{"compound": "CaPtSi", "space_group": "Pnma", "method": "rev-vdW-DF2", "N(E) within ~0.4 eV of EF [states/eV per atom]": 0.454}
{"compound": "LaTe2S", "system": "sheet", "method": "hybrid DFT (HSE06)", "N(E) within ~0.4 eV of EF [states/eV per atom]": 0.141}
{"compound": "Y₃O", "space_group": "R3̄c", "system": "P atom occupying an O lattice site (P_O), 1 out of 8", "method": "DFT (r2SCAN)", "N(E) within ~0.4 eV of EF [states/eV per atom]": 1.023}
{"compound": "AuAl7", "space_group": "Fm-3m", "system": "neutral Al vacancy (next to 10 Al and 2 Au), 64-atom cell", "method": "DFT (PBEsol)", "remark": "doubtful", "N(E) within ~0.4 eV of EF [states/eV per atom]": 0.409}
{"compound": "V₂Cl₃Br₃", "space_group": "P6̄2m", "system": "Mg atom occupying a vanadium lattice site (Mg_V), 1 out of 6", "method": "rev-vdW-DF2", "N(E) within ~0.4 eV of EF [states/eV per atom]": 0.580, "DOS spin polarization near EF [%]": 92.03, "total spin magnetic moment of the cell [μ_B]": 9, "largest local spin magnetic moment μ_spin [μ_B]": 1.806}
{"compound": "Ca₄MgGa₃", "space_group": "P4/mmm", "system": "Ge atom occupying a Ga lattice site (Ge_Ga) (site 1 of 3), 1 out of 12", "method": "r2SCAN+SOC", "N(E) within ~0.4 eV of EF [states/eV per atom]": 0.429}
{"compound": "A15 V3Pt", "space_group": "Pm-3n", "system": "Ga substituting for Pt, 1 in 8", "method": "HSEsol", "N(E) within ~0.4 eV of EF [states/eV per atom]": 0.644}
{"compound": "Co₆Pd", "space_group": "R3̄m", "system": "Ni atom occupying a Co lattice site (Ni_Co) (site 1 of 3), x_Ni = 16.7%", "method": "DFT (PBEsol)", "N(E) within ~0.4 eV of EF [states/eV per atom]": 1.114, "DOS spin polarization near EF [%]": -65.29, "total spin magnetic moment of the cell [μ_B]": 9.295, "largest local spin magnetic moment μ_spin [μ_B]": 1.796}
{"compound": "TaNb₇N₈", "space_group": "P6̄m2", "method": "DFT (PBEsol)", "N(E) within ~0.4 eV of EF [states/eV per atom]": 0.206, "ω_max(Γ) of the simulation cell [cm^-1]": 663.0, "energy of mixing ΔE_mix (reference states: NbN and TaN, both in space group P63/mmc) [meV per atom]": -1.942}
{"compound": "CaSc₂In₃", "space_group": "P4/mmm", "method": "DFT (PBEsol)", "N(E) within ~0.4 eV of EF [states/eV per atom]": 0.694}
{"compound": "Cu₂SiTe₄", "space_group": "P4̄2m", "system": "Pd atom occupying a Cu lattice site (Pd_Cu), 1 out of 8", "method": "DFT (r2SCAN)", "N(E) within ~0.4 eV of EF [states/eV per atom]": 0.639}
{"compound": "Zr3TaSe8", "system": "sheet", "method": "WC", "N(E) within ~0.4 eV of EF [states/eV per atom]": 0.327}
{"compound": "NbPt₆Sn", "space_group": "P4/mmm", "method": "HSEsol", "N(E) within ~0.4 eV of EF [states/eV per atom]": 0.438}
{"compound": "La₄RhPtTe₂", "space_group": "P2/m", "method": "optB88-vdW", "N(E) within ~0.4 eV of EF [states/eV per atom]": 0.597}
{"compound": "W3MoN4", "space_group": "Pmn21", "method": "DFT (r2SCAN)", "N(E) within ~0.4 eV of EF [states/eV per atom]": 0.507}
{"compound": "Y6As2SbBi3", "space_group": "P-1", "method": "optB88-vdW", "N(E) within ~0.4 eV of EF [states/eV per atom]": 0.175}
{"compound": "Ga₂Al₆N₄Sb₃As", "space_group": "Cm", "method": "DFT (PBEsol)", "N(E) within ~0.4 eV of EF [states/eV per atom]": 0.251}
{"compound": "BaPtZn", "space_group": "P6₃/mmc", "method": "MS-B86bl", "N(E) within ~0.4 eV of EF [states/eV per atom]": 0.423}
{"compound": "L12 NbRu₃", "space_group": "Pm3̄m", "method": "MVS", "N(E) within ~0.4 eV of EF [states/eV per atom]": 1.069}
{"compound": "HfTiTa2Cr2", "space_group": "C2/m", "method": "DFT (PBEsol)", "N(E) within ~0.4 eV of EF [states/eV per atom]": 0.972, "energy of mixing ΔE_mix (reference states: TiTaCr and HfTaCr, both in space group Imma) [meV per atom]": 12.89}
{"compound": "Sc₃Ni₇B₂", "space_group": "C2/m", "system": "Ag atom occupying a Ni lattice site (Ag_Ni) (site 3 of 3), 1 out of 21", "method": "DFT (r2SCAN)", "N(E) within ~0.4 eV of EF [states/eV per atom]": 0.565}
{"compound": "La₂Cu₃Al", "space_group": "P6₃/mmc", "system": "neutral La-on-Al antisite defect (La_Al), 36-atom supercell", "method": "DFT (r2SCAN)", "N(E) within ~0.4 eV of EF [states/eV per atom]": 0.597}
{"compound": "BaMgAl₃", "space_group": "I4̄m2", "method": "DFT-LDA", "N(E) within ~0.4 eV of EF [states/eV per atom]": 0.375}
{"compound": "Cr3Si-type V₃Ni", "system": "Pb atom occupying a Ni lattice site (Pb_Ni), 1 out of 8", "method": "DFT (PBEsol)", "N(E) within ~0.4 eV of EF [states/eV per atom]": 1.331}
{"compound": "VPt₃Se₅Te₃", "space_group": "P3m1", "method": "rVV10", "N(E) within ~0.4 eV of EF [states/eV per atom]": 0.428, "DOS spin polarization near EF [%]": 46.85, "largest local spin magnetic moment μ_spin [μ_B]": 1.697}
{"compound": "Ti₂CSi MAX phase", "system": "neutral C-on-Si antisite defect (C_Si), 32-atom supercell", "method": "mTASK", "N(E) within ~0.4 eV of EF [states/eV per atom]": 0.344}
{"compound": "Pd₅ZnSe", "space_group": "P4/mmm", "system": "Ag atom occupying a Pd lattice site (Ag_Pd) (12-fold site), 1 out of 20", "method": "BEEF-vdW", "N(E) within ~0.4 eV of EF [states/eV per atom]": 0.318}
{"compound": "Nb₂SC MAX phase", "space_group": "P6₃/mmc", "system": "Te atom occupying a S lattice site (Te_S), 1 out of 8", "method": "DFT (r2SCAN)", "N(E) within ~0.4 eV of EF [states/eV per atom]": 0.431}
{"compound": "Sc₂Zr₂BiAs", "space_group": "I4mm", "method": "DFT (r2SCAN)", "N(E) within ~0.4 eV of EF [states/eV per atom]": 0.833}
{"compound": "Cr₇Se₈", "space_group": "C2/m", "method": "DFT (PBEsol)", "N(E) within ~0.4 eV of EF [states/eV per atom]": 0.608, "DOS spin polarization near EF [%]": 7.31, "largest local spin magnetic moment μ_spin [μ_B]": 3.073}
{"compound": "ZrCuGe₂", "space_group": "P4/nmm", "system": "As atom occupying a Ge lattice site (As_Ge) (4-fold site), 1 out of 16", "method": "DFT-LDA", "N(E) within ~0.4 eV of EF [states/eV per atom]": 0.342}
{"compound": "Sr₂IrNi", "space_group": "R3m", "method": "HSEsol", "N(E) within ~0.4 eV of EF [states/eV per atom]": 0.568}